Si(110), with one H on each top Si atom, etch step I(g) → I (on its neighbour Si), with the surface's Si-Si parted (the first reaction of I• near the Si-Si chain bond of (*Si)(*SiH)2SiI), 1.25 nm² cell | rev-vdW-DF2//r2SCAN+rVV10 (remark: r2SCAN+rVV10 missed its lab check on barriers; a barrierless path may exist; another bond may react more easily; semilocal DFT tends to lower or remove radicals' barriers) | activation energy from the adsorbed state 0.21 eV | transition-state energy relative to the final state, ETS − EFS 0.09 eV